DFT results

Ti₂CaO₄ (space group Cmcm), Sb replacing Ca (Sb_Ca), 1 out of 6 | DFT-LDA | electronic density of states near the Fermi level (within about 0.4 eV) 0.450 states/eV per atom
GaSc₄N₅ (space group Immm) | r²SCAN | volume per atom 11.1 Å³ per atom